First-principles data

1. HgCd2Ca3 (space group P-3m1, #164): DFT (PBEsol) density of states N(E) averaged over approximately EF ± 0.4 eV 0.635 states/eV per atom, energy of mixing ΔE_mix (reference states: CaHg and CaCd, both in space group Pm-3m) -0.023 meV atom⁻¹, Hill shear modulus 22.69 GPa, Young's modulus (Voigt–Reuss–Hill average) 56.78 GPa, ω_max(Γ) of the simulation cell 176.0 1/cm, Poisson's ratio from the Hill-averaged bulk and shear moduli 0.252
2. ScSe (space group Fm-3m, #225), in the ScS lattice: AM05 density of states N(E) averaged over approximately EF ± 0.2 eV 0.470 states/eV per atom, mean Fermi velocity ⟨vF⟩ 7.928 10⁵ m/s, Hill shear modulus 62.29 GPa, Young's modulus (Voigt–Reuss–Hill average) 165.2 GPa, stiffness matrix element C11 398.2 GPa, stiffness matrix element C12 38.78 GPa
3. Al2PSb (space group P-4m2, #115), at p = 1 GPa: SCAN harmonic mean of the directional hole effective masses 0.256 mₑ
4. zinc-blende CdS (space group F-43m, #216), (001)-plane biaxial strain: -3.6%, cell clamped out of plane: Stillinger-Weber (force field) E_strain 31.08 meV atom⁻¹, mean in-plane normal stress in the tension-positive convention -5.952 GPa